Formula & Symmetry & System & Method & Theoretical E_gap [eV] \\
\hline
MgAl₂Te₄ & Fd3̄m & - & G0W0 with spin-orbit coupling & 1.47 \\
Ta₂ReSbS₆ & C2/m & - & optB86b-vdW & 0.00 \\
LiGe₂As₃ & Cc & start: r²SCAN & GW (G0W0 from r2SCAN) & 0.87 \\
Li₄MgPdHg₂ & I4/mmm & - & r²SCAN & 0.00 \\